{"formula": "Rh7Ga", "sg": "Fm-3m", "case": "+1.6% uniaxial strain along [001]", "xc": "PET-MAD-S 1.6 (machine-learned potential)", "remark": "without LO-TO splitting", "highest-frequency Γ mode without LO–TO splitting [cm^-1]": 267}
{"formula": "TiSi4C5", "sg": "I-4m2", "xc": "GGA-PBEsol", "remark": "without LO-TO splitting", "highest-frequency Γ mode without LO–TO splitting [cm^-1]": 879}
{"formula": "BaIn2Ga2", "sg": "I4/mmm", "case": "at 4 GPa", "xc": "HSE", "remark": "without LO-TO splitting", "highest-frequency Γ mode without LO–TO splitting [cm^-1]": 238}
{"formula": "In5GaP6", "sg": "P-4m2", "xc": "PET-MAD-S 1.6 (machine-learned potential)", "remark": "without LO-TO splitting", "highest-frequency Γ mode without LO–TO splitting [cm^-1]": 351}
{"formula": "AlGaSSe2", "sg": "R3m", "xc": "r2SCAN+D3(BJ)", "remark": "without LO-TO splitting", "highest-frequency Γ mode without LO–TO splitting [cm^-1]": 417}
{"formula": "In2GaAl2Sb5", "sg": "Imm2", "xc": "GGA-PBEsol", "remark": "without LO-TO splitting", "highest-frequency Γ mode without LO–TO splitting [cm^-1]": 306}
{"formula": "ScMoN3", "sg": "Ama2", "case": "+3% biaxial strain in the (100) plane", "xc": "r²SCAN", "remark": "without LO-TO splitting", "highest-frequency Γ mode without LO–TO splitting [cm^-1]": 906}
{"formula": "HfPt2Ga", "sg": "P63/mmc", "case": "(11-20) biaxial strain, ε = +1.5%", "xc": "GGA-PBEsol", "remark": "without LO-TO splitting", "highest-frequency Γ mode without LO–TO splitting [cm^-1]": 230}
{"formula": "NaInS", "sg": "Cmcm", "xc": "PET-MAD-S 1.6 (machine-learned potential)", "remark": "without LO-TO splitting", "highest-frequency Γ mode without LO–TO splitting [cm^-1]": 274}
{"formula": "MnAu5", "sg": "P-62m", "case": "at 6 GPa", "xc": "HSE", "remark": "without LO-TO splitting", "highest-frequency Γ mode without LO–TO splitting [cm^-1]": 180}
{"formula": "SbOF", "sg": "Pna21", "xc": "PET-OMat-S+D3(BJ) (machine-learned potential)", "remark": "without LO-TO splitting", "highest-frequency Γ mode without LO–TO splitting [cm^-1]": 674}
{"formula": "Zn3WN4", "sg": "I-42m", "xc": "GGA-PBEsol", "remark": "without LO-TO splitting", "highest-frequency Γ mode without LO–TO splitting [cm^-1]": 873}
{"formula": "Hg5SSeTe3", "sg": "R3m", "case": "uniaxial strain ∥ [0001]: -1%", "xc": "Stillinger-Weber (force field)", "remark": "without LO-TO splitting", "highest-frequency Γ mode without LO–TO splitting [cm^-1]": 319}
{"formula": "TiRh3", "sg": "Pm-3m", "case": "uniaxial strain ∥ [111]: +3%", "xc": "GGA-PBEsol", "remark": "without LO-TO splitting", "highest-frequency Γ mode without LO–TO splitting [cm^-1]": 235}
{"formula": "CsKH2", "sg": "R3m", "case": "on the lattice of CsRbH2", "xc": "GGA-PBEsol", "remark": "without LO-TO splitting", "highest-frequency Γ mode without LO–TO splitting [cm^-1]": 696}
{"formula": "Ba2TiTaO6", "sg": "P4/mmm", "xc": "PET-OMAD-S (machine-learned potential)", "remark": "without LO-TO splitting", "highest-frequency Γ mode without LO–TO splitting [cm^-1]": 605}
{"formula": "ZrAs2O6F2", "sg": "P-3m1", "case": "on the lattice of ZrP2O6F2", "xc": "rVV10", "remark": "without LO-TO splitting", "highest-frequency Γ mode without LO–TO splitting [cm^-1]": 1019}
{"formula": "Sc2CO", "sg": "R-3m", "xc": "MACE-MPA-0 (machine-learned potential)", "remark": "without LO-TO splitting", "highest-frequency Γ mode without LO–TO splitting [cm^-1]": 560}
{"formula": "SrMn2Bi2", "sg": "P-3m1", "case": "at the lattice parameters of CaMn2Bi2", "xc": "r²SCAN", "remark": "without LO-TO splitting", "highest-frequency Γ mode without LO–TO splitting [cm^-1]": 176}
{"formula": "Si2GeSn", "sg": "Cm", "case": "uniaxial strain ∥ [010]: -1.5%", "xc": "BEEF-vdW", "remark": "without LO-TO splitting", "highest-frequency Γ mode without LO–TO splitting [cm^-1]": 418}
{"formula": "KLaTi2O6", "sg": "Imm2", "xc": "GGA-PBEsol", "remark": "without LO-TO splitting", "highest-frequency Γ mode without LO–TO splitting [cm^-1]": 803}
{"formula": "Ca2Pt3Ag", "sg": "R-3m", "xc": "GGA-PBEsol", "remark": "without LO-TO splitting", "highest-frequency Γ mode without LO–TO splitting [cm^-1]": 240}
{"formula": "AgGaTe2", "sg": "R3m", "case": "at the lattice parameters of AgInTe2", "xc": "GGA-PBEsol", "remark": "without LO-TO splitting", "highest-frequency Γ mode without LO–TO splitting [cm^-1]": 192}
{"formula": "fct CoPt", "xc": "r²SCAN", "remark": "without LO-TO splitting", "highest-frequency Γ mode without LO–TO splitting [cm^-1]": 208}
{"formula": "TaCr2Mn", "sg": "F-43m", "xc": "optB88-vdW", "remark": "without LO-TO splitting", "highest-frequency Γ mode without LO–TO splitting [cm^-1]": 273}
{"formula": "NiP", "sg": "Cmcm", "case": "at the lattice parameters of MoP", "xc": "PET-MAD-S 1.6 (machine-learned potential)", "remark": "without LO-TO splitting", "highest-frequency Γ mode without LO–TO splitting [cm^-1]": 232}
{"formula": "Ba2IrCu", "sg": "R3m", "case": "-1.5% biaxial strain in the (0001) plane", "xc": "r²SCAN", "remark": "without LO-TO splitting", "highest-frequency Γ mode without LO–TO splitting [cm^-1]": 203}
{"formula": "PtSeTe", "sg": "P-3m1", "case": "uniaxial strain ∥ [1-100]: -2.25%, transverse dimensions constant", "xc": "r2SCAN+D3(BJ)", "remark": "without LO-TO splitting", "highest-frequency Γ mode without LO–TO splitting [cm^-1]": 216}
{"formula": "CuBS2", "sg": "P21", "xc": "GGA-PBEsol", "remark": "without LO-TO splitting", "highest-frequency Γ mode without LO–TO splitting [cm^-1]": 875}
{"formula": "AgGaGeSeS3", "sg": "P1", "xc": "PET-OMat-S+D3(BJ) (machine-learned potential)", "remark": "without LO-TO splitting", "highest-frequency Γ mode without LO–TO splitting [cm^-1]": 371}
{"formula": "Fe3PbSi2", "sg": "P-6m2", "xc": "HSE", "remark": "without LO-TO splitting", "highest-frequency Γ mode without LO–TO splitting [cm^-1]": 324}
{"formula": "Mg2CdZnTe4", "sg": "P-4m2", "case": "+2% biaxial strain in the (110) plane", "xc": "GGA-PBEsol", "remark": "without LO-TO splitting", "highest-frequency Γ mode without LO–TO splitting [cm^-1]": 286}